Sc$_{Si}$-F$_{i}$ in 4H-carborundum [P6$_{3}$mc] (4H polytype, charge -2, on the Si site with 4 C at 1.88 to 1.89 Å, atom: Sc with 4 C at 2.13 to 2.18 Å and 1 F at 2.21 Å, part of the defect) was studied in PBEsol ΔSCF on r²SCAN geometries (remark: such values missed their lab check, which had only other elements), where its Sc 2p core-level binding energy shift relative to substitutional Sc on the Si site in charge state -1 equals -0.37 eV.

Sc$_{Hf}$-V$_{O}$ in monoclinic hafnium dioxide (charge -1, on the O site with 4 Hf at 2.14 to 2.25 Å, atom: Sc with 6 O at 2.06 to 2.31 Å, part of the defect) was studied in HSE06 ΔSCF on r²SCAN geometries (remark: such values missed their lab check, which had only other elements), where its Sc 2p core-level binding energy shift relative to substitutional Sc on the Hf site in charge state -1 equals -0.89 eV.

Cd$_{Ga}$-Sc$_{Ga}$ in hexagonal gallium(III) nitride (charge -1, atom: Sc with 4 N at 2.01 to 2.08 Å, part of the defect) was studied in PBEsol ΔSCF on r²SCAN geometries (remark: such values missed their lab check, which had only other elements), where its Sc 2p core-level binding energy shift relative to substitutional Sc on the Ga site in charge state 0 equals -0.59 eV.